{"compound": "thermal ALD of Ir on Ir(111) from Ir(EtCp)(cod), then chd", "system": "doses: 10 Pa for 2 s then 100 Pa for 10 s, with 5 s purges, chd: 1,3-cyclohexadiene, cod: 1,5-cyclooctadiene", "method": "a mean-field microkinetic model on rev-vdW-DF2 (worse than guessing on published processes)", "remark": "this model missed its lab check; the model has no sink for the precursor's carbon, so any that stays limits growth; no growth of Ir; that may be false, as this functional puts deposition too far uphill", "net Ir GPC at 200 °C [atoms/nm²]": 0.00}